Calculated properties

Task: estimate the r2SCAN result for monoclinic IrLa$_2$Zn$_3$ (space group No. 8).
Answer: electron occupation of the 3d subshell per zinc atom 9.9 and mean energy of the filled zinc 3d states measured from the Fermi level -7.32 eV

Q: What does r2SCAN give for tetragonal AlIr$_4$Sn$_3$Y$_2$ (space group No. 115)?
A: The electron occupation of the 4d subshell per yttrium atom is 1.9, the mean energy of the filled yttrium 4d states measured from the Fermi level is -2.59 eV, the electron occupation of the 5d subshell per iridium atom is 8.2, the mean energy of the filled iridium 5d states measured from the Fermi level is -2.68 eV, the electron occupation of the 3p subshell per aluminum atom is 2.1 and the mean energy of the filled aluminum 3p states measured from the Fermi level is -3.71 eV.

Task: estimate the r2SCAN result for monoclinic K$_2$Ru(SO$_4$)$_2$·6H$_2$O (space group No. 14).
Answer: electron occupation of the 3p subshell per potassium atom 6.0, DOS-weighted average of E − E$_{VBM}$ over occupied K 3p states -14.11 eV, electron occupation of the 4d subshell per ruthenium atom 6.8, DOS-weighted average of E − E$_{VBM}$ over occupied Ru 4d states -0.68 eV, electron occupation of the 1s subshell per hydrogen atom 0.3 and DOS-weighted average of E − E$_{VBM}$ over occupied H 1s states -9.91 eV

Task: estimate the r2SCAN+rVV10 result for monoclinic Cl$_6$Ge$_2$Pb (space group No. 15).
Answer: electron occupation of the 6s subshell per lead atom 1.9, DOS-weighted average of E − E$_{VBM}$ over occupied Pb 6s states -6.08 eV, electron occupation of the 6p subshell per lead atom 1.3, electron occupation of the 4s subshell per germanium atom 1.9, DOS-weighted average of E − E$_{VBM}$ over occupied Ge 4s states -5.51 eV and electron occupation of the 4p subshell per germanium atom 1.6

Q: What does r2SCAN give for MnGeN2 (space group Pna21)?
A: The electron occupation of the 2p subshell per nitrogen atom is 4.4 and the DOS-weighted average of E − E$_{VBM}$ over occupied N 2p states is -4.10 eV.

Task: estimate the r2SCAN result for orthorhombic Al$_3$Ca$_3$Pd$_2$ (space group No. 62).
Answer: electron occupation of the 4d subshell per palladium atom 9.4, mean energy of the filled palladium 4d states measured from the Fermi level -3.65 eV, electron occupation of the 3p subshell per aluminum atom 2.6 and mean energy of the filled aluminum 3p states measured from the Fermi level -2.08 eV

Q: What does r2SCAN give for Na2LiCdF6 (space group P21/c)?
A: The electron occupation of the 4d subshell per cadmium atom is 9.7, the DOS-weighted average of E − E$_{VBM}$ over occupied Cd 4d states is -5.78 eV, the electron occupation of the 2p subshell per fluorine atom is 5.7 and the DOS-weighted average of E − E$_{VBM}$ over occupied F 2p states is -1.73 eV.

Q: What does r2SCAN give for monoclinic Ge$_7$La$_3$Pd$_2$ (space group No. 10)?
A: The electron occupation of the 4s subshell per germanium atom is 1.4, the mean energy of the filled germanium 4s states measured from the Fermi level is -8.32 eV, the electron occupation of the 4p subshell per germanium atom is 2.6 and the mean energy of the filled germanium 4p states measured from the Fermi level is -2.83 eV.

Task: estimate the r2SCAN+rVV10 result for rhombohedral AsBa$_8$Pd$_3$ (space group No. 166).
Answer: electron occupation of the 5p subshell per barium atom 6.0, mean energy of the filled barium 5p states measured from the Fermi level -14.32 eV, electron occupation of the 4d subshell per palladium atom 9.7, mean energy of the filled palladium 4d states measured from the Fermi level -2.96 eV, electron occupation of the 4s subshell per arsenic atom 1.8 and mean energy of the filled arsenic 4s states measured from the Fermi level -9.81 eV

Q: What does r2SCAN give for Pd12In3Ga (space group P4/mmm)?
A: The electron occupation of the 4s subshell per gallium atom is 1.2, the mean energy of the filled gallium 4s states measured from the Fermi level is -6.46 eV, the electron occupation of the 4p subshell per gallium atom is 1.9 and the mean energy of the filled gallium 4p states measured from the Fermi level is -3.84 eV.

Q: What does r2SCAN+rVV10 give for cubic Se$_4$Ta$_4$Te$_4$Zn (space group No. 216)?
A: The electron occupation of the 3d subshell per zinc atom is 10, the DOS-weighted average of E − E$_{VBM}$ over occupied Zn 3d states is -7.05 eV, the electron occupation of the 5d subshell per tantalum atom is 3.9, the DOS-weighted average of E − E$_{VBM}$ over occupied Ta 5d states is -2.54 eV, the electron occupation of the 5s subshell per tellurium atom is 1.8 and the DOS-weighted average of E − E$_{VBM}$ over occupied Te 5s states is -11.14 eV.

Q: What does r2SCAN give for trigonal BaO$_6$PbTe (space group No. 149)?
A: The electron occupation of the 5p subshell per barium atom is 5.9, the DOS-weighted average of E − E$_{VBM}$ over occupied Ba 5p states is -9.97 eV, the electron occupation of the 6s subshell per lead atom is 0.9, the DOS-weighted average of E − E$_{VBM}$ over occupied Pb 6s states is -6.64 eV, the electron occupation of the 6p subshell per lead atom is 0.9 and the DOS-weighted average of E − E$_{VBM}$ over occupied Pb 6p states is -3.16 eV.

Q: What does r2SCAN give for YMg2Rh (space group Cmcm)?
A: The electron occupation of the 4d subshell per yttrium atom is 2.3, the mean energy of the filled yttrium 4d states measured from the Fermi level is -1.91 eV, the electron occupation of the 4d subshell per rhodium atom is 8.8 and the mean energy of the filled rhodium 4d states measured from the Fermi level is -2.27 eV.

Task: estimate the r2SCAN result for HfRhCu (space group Cmcm).
Answer: electron occupation of the 5d subshell per hafnium atom 2.9, mean energy of the filled hafnium 5d states measured from the Fermi level -2.73 eV, electron occupation of the 4d subshell per rhodium atom 8.4, mean energy of the filled rhodium 4d states measured from the Fermi level -3.02 eV, electron occupation of the 3d subshell per copper atom 9.7 and mean energy of the filled copper 3d states measured from the Fermi level -3.07 eV

Task: estimate the r2SCAN+rVV10 result for tetragonal Ba$_2$Bi$_4$CdLi$_3$ (space group No. 115).
Answer: electron occupation of the 6p subshell per bismuth atom 4.4 and mean energy of the filled bismuth 6p states measured from the Fermi level -2.18 eV

Task: estimate the r2SCAN result for orthorhombic Ru$_4$Si$_3$ (space group No. 62).
Answer: electron occupation of the 4d subshell per ruthenium atom 7.5, mean energy of the filled ruthenium 4d states measured from the Fermi level -2.94 eV, electron occupation of the 3p subshell per silicon atom 2.6 and mean energy of the filled silicon 3p states measured from the Fermi level -4.83 eV

Task: estimate the r2SCAN result for CuAg2Au9 (space group P4/mmm).
Answer: electron occupation of the 3d subshell per copper atom 9.8, mean energy of the filled copper 3d states measured from the Fermi level -2.27 eV, electron occupation of the 4d subshell per silver atom 9.9, mean energy of the filled silver 4d states measured from the Fermi level -4.57 eV, electron occupation of the 5d subshell per gold atom 9.8 and mean energy of the filled gold 5d states measured from the Fermi level -4.43 eV

Task: estimate the r2SCAN result for BaBiZnF7 (space group P21/c).
Answer: electron occupation of the 3d subshell per zinc atom 10, DOS-weighted average of E − E$_{VBM}$ over occupied Zn 3d states -3.05 eV, electron occupation of the 2p subshell per fluorine atom 5.7 and DOS-weighted average of E − E$_{VBM}$ over occupied F 2p states -2.45 eV

Q: What does r2SCAN give for Ca2Au6Si (space group Fm-3m)?
A: The electron occupation of the 5d subshell per gold atom is 9.7, the mean energy of the filled gold 5d states measured from the Fermi level is -4.85 eV, the electron occupation of the 3p subshell per silicon atom is 3.2 and the mean energy of the filled silicon 3p states measured from the Fermi level is -4.59 eV.

Task: estimate the r2SCAN result for Sr3Ag2Ge4 (space group C2/m).
Answer: electron occupation of the 4d subshell per silver atom 9.8, mean energy of the filled silver 4d states measured from the Fermi level -5.22 eV, electron occupation of the 4s subshell per germanium atom 1.6, mean energy of the filled germanium 4s states measured from the Fermi level -8.47 eV, electron occupation of the 4p subshell per germanium atom 3.5 and mean energy of the filled germanium 4p states measured from the Fermi level -2.34 eV

Task: estimate the r2SCAN result for rhombohedral Au$_6$Ba$_2$CuGa (space group No. 166).
Answer: electron occupation of the 5p subshell per barium atom 6.0, mean energy of the filled barium 5p states measured from the Fermi level -14.26 eV, electron occupation of the 3d subshell per copper atom 9.8, mean energy of the filled copper 3d states measured from the Fermi level -2.79 eV, electron occupation of the 5d subshell per gold atom 9.8 and mean energy of the filled gold 5d states measured from the Fermi level -4.63 eV

Q: What does r2SCAN+rVV10 give for triclinic C$_{15}$H$_{10}$Cl$_2$N$_4$O$_2$ (space group No. 2)?
A: The electron occupation of the 2p subshell per carbon atom is 2.5, the DOS-weighted average of E − E$_{VBM}$ over occupied C 2p states is -5.11 eV, the electron occupation of the 1s subshell per hydrogen atom is 0.7, the DOS-weighted average of E − E$_{VBM}$ over occupied H 1s states is -5.55 eV, the electron occupation of the 2p subshell per oxygen atom is 4.1 and the DOS-weighted average of E − E$_{VBM}$ over occupied O 2p states is -5.12 eV.

Task: estimate the r2SCAN+U result for CrVMoO7 (space group P-1).
Answer: electron occupation of the 3d subshell per chromium atom 4.0, DOS-weighted average of E − E$_{VBM}$ over occupied Cr 3d states -2.24 eV, electron occupation of the 3d subshell per vanadium atom 2.9, DOS-weighted average of E − E$_{VBM}$ over occupied V 3d states -4.00 eV, electron occupation of the 4d subshell per molybdenum atom 3.4 and DOS-weighted average of E − E$_{VBM}$ over occupied Mo 4d states -4.59 eV

Task: estimate the r2SCAN result for orthorhombic Ba$_4$O$_8$SbTl (space group No. 65).
Answer: electron occupation of the 6s subshell per thallium atom 0.8, DOS-weighted average of E − E$_{VBM}$ over occupied Tl 6s states -5.13 eV, electron occupation of the 6p subshell per thallium atom 0.7, DOS-weighted average of E − E$_{VBM}$ over occupied Tl 6p states -3.21 eV, electron occupation of the 5p subshell per barium atom 5.9 and DOS-weighted average of E − E$_{VBM}$ over occupied Ba 5p states -10.94 eV